Calculated properties

The (010) surface of La3ScO6 [Amm2] (18.7 Å film) was studied in DFT (r2SCAN), where its E_surf equals 1.50 J/m².

Within DFT (LDA), monoclinic ordered MoSe1.5Te0.5 [P2/m, #10] is found to have a hole eff. mass (directional harmonic avg.) of 1.382 m₀.

Within BEEF-vdW, monoclinic CuIn3 (010) [P21/m, #11] (15.8 Å thick film) is found to have a near-Fermi-level density of states (DOS, window half-width ≈ 0.2 eV) of 0.415 states/eV per atom.

Within MS-PBEl, the neutral Ta vacancy (site 1 of 3) in trigonal TiTa3Nb2C3 [P3m1, #156] (supercell size: 36 atoms, reference: pure elements) (remark: doubtful: it includes the strain energy of another functional's geometry) is found to have a defect formation energy of 5.79 eV.

The (010) surface of Ca2NiCuSn4 [Amm2] (10.9 Å film) was studied in hybrid DFT (HSE06), where its work function equals 3.84 eV.

monoclinic BaCa2La3Ge3Sn3 [C2, #5] was studied in SevenNet-0 (machine-learned potential), where its S-wave velocity of the polycrystalline material equals 1.610 km s⁻¹ and its θD from the mean sound velocity equals 172.6 K.

monoclinic Zr4CO [P2/m, #10] was studied in SCAN, where its near-Fermi-level density of states (DOS, window half-width ≈ 0.4 eV) equals 0.733 states/eV per atom.

A (100) film of Sc2PdSi2 (~13 Å thick, indexed on the ordered crystal's axes, outermost Sc replaced by Lu) was studied in rev-vdW-DF2, where its work function equals 3.48 eV.

trigonal Ti2AgCu3 (11-20) [P3m1, #156] (8.1 Å thick film) was studied in vdW-DF2, where its work function equals 4.27 eV.

A sheet of monoclinic ordered HfS1.5Te0.5 [C2/m, #12] (2L) was studied in r²SCAN+D3(BJ), where its calculated band gap equals 0.23 eV.

Within vdW-DF-C09, a neutral W-on-Ti antisite in rhombohedral TiW2Mo4Al [R-3m, #166] (32-atom supercell) is found to have a near-Fermi-level density of states (DOS, window half-width ≈ 0.4 eV) of 0.773 states/eV per atom.

MnFeCo6Ga4 [I4/mmm] was studied in MS2, where its total magnetic moment per atom equals 0.84 Bohr magnetons per atom.

A Pd-for-Cd substitution in rock-salt CdO (1/16 substitution) was studied in DFT (r2SCAN), where its lattice constant a equals 4.696 Å, its average distance from the impurity site to the 6 nearest atoms equals 2.291 Å and its ΔV/V (per-atom volumes) equals -0.610 %.

The (101) surface of Y2ScCu3 [P4/mmm] (6.4 Å film) was studied in DFT (r2SCAN), where its average distance from each atom to its closest neighbor equals 2.718 Å, its distance between the top and bottom atomic planes of the slab equals 5.495 Å and its shortest interatomic contact equals 2.544 Å.

RhCo4 [I4/mmm] was studied in DFT-PBEsol, where its total magnetic moment per atom equals 1.41 Bohr magnetons per atom.

Within SCAN, trigonal AuCu2InSn4 [P-3m1, #164] is found to have a near-Fermi-level density of states (DOS, window half-width ≈ 0.4 eV) of 0.398 states/eV per atom.

The neutral Ni vacancy in rhombohedral Mg2Ni3B [R-3m, #166] (supercell size: 24 atoms, reference: pure elements) was studied in mBEEF (remark: doubtful: it includes the strain energy of another functional's geometry), where its defect formation energy equals 1.94 eV.

Within DFT-PBEsol, the neutral Te vacancy in orthorhombic Y3GeTe2 [Immm, #71] (supercell size: 30 atoms, reference: pure elements) is found to have a defect formation energy of 3.71 eV.

A sheet of triclinic NiCO5 [P1, #1] (1-layer) was studied in LDA+U (remark: doubtful: the run may have ended in a false, metastable or unconverged electronic or spin state), where its total magnetic moment per atom equals 0.29 Bohr magnetons per atom.

Within PET-OMat-S (machine-learned potential), a Fe-for-Co substitution in cubic HfCo2 [Fd-3m, #227] (1/16 substitution) is found to have an energy of substitution of 0.07 eV.

A neutral Ag-on-Ca antisite in rhombohedral CaAgF3 [R3c, #161] (supercell size: 30 atoms, reference: pure elements) was studied in r²SCAN+rVV10 (remark: doubtful: it includes the strain energy of another functional's geometry), where its defect formation energy equals 8.77 eV.

A Sn-for-Ga substitution (next to 3 Cu and 3 Ni) in trigonal Zr2Ni3CuGa2 [P3m1, #156] (1/8 substitution) was studied in r²SCAN+SOC (remark: doubtful: it includes the strain energy of another functional's geometry), where its energy of substitution equals 0.45 eV.

Within N12, the (001) surface of LuNbO4 [C2/m] (13.5 Å film) is found to have a calculated smallest valence-to-conduction band gap at the same k-point of 3.597 eV.

Within MACE-MPA-0 (machine-learned potential), monoclinic Cu4ZnAl [C2/m, #12] is found to have a lowest Γ-point phonon frequency excluding acoustic modes (imaginary reported as negative) of 113.4 cm^-1.